First-principles data

Within r²SCAN+rVV10, a-B–P–Si–O (14.7 at.% B, 9.9 at.% P, 9.6 at.% Si and 65.9 at.% O) (remark: a learned potential made the glass) is found to have a mass per unit volume of 2.270 g/cm³, a Young's modulus of 53.423 GPa, a mean cation coordination number of 3.700, an average distance between bonded atoms of 1.506 Å and a formation energy E_f of -2.551 eV atom⁻¹.